{"formula": "BaCu4P2", "sg": "C2/m, no. 12", "case": "(110) facet, thickness t = 11.4 Å", "xc": "r2SCAN meta-GGA", "surface energy [J m⁻²]": 0.9}
{"formula": "Mg5Ni", "sg": "P4/mmm", "case": "(110) surface, 6.6 Å film", "xc": "MVS", "remark": "doubtful", "near-Fermi-level density of states (DOS, window half-width ≈ 0.2 eV) [states/eV per atom]": 0.489}
{"formula": "stannite-type Cu2CoSnSe4", "xc": "DFT-LDA", "maximum local spin moment [Bohr magnetons]": 1.451}
{"formula": "Ga3Al3As4Sb2", "sg": "P3m1, no. 156", "case": "As_Sb^× center (next to 3 Al and 1 Ga), periodic cell with 48 atoms", "xc": "BEEF-vdW", "theoretical energy gap between occupied and unoccupied states [eV]": 0.000}
{"formula": "NiCu2Al", "sg": "I-4m2, no. 119", "case": "Va_Cu^× center (site 1 of 2), periodic cell with 32 atoms", "xc": "vdW-DF", "near-Fermi-level density of states (DOS, window half-width ≈ 0.4 eV) [states/eV per atom]": 0.407}
{"formula": "ScNiSn", "sg": "F-43m, no. 216", "xc": "PET-OMat-S (machine-learned potential)", "frequency of the lowest Γ-point optical mode (negative values denote imaginary frequencies) [cm^-1]": 155.8}
{"formula": "SrPd2In", "sg": "P6_3/mmc, no. 194", "case": "(10-10) facet, thickness t = 7.9 Å", "xc": "optB88-vdW", "work function Φ [eV]": 3.1}
{"formula": "Ta3Ni", "sg": "Pm-3n, no. 223", "case": "Sc_Ta center, 1/24 substitution", "xc": "HSE06 hybrid DFT", "substitutional energy [eV]": 0.1}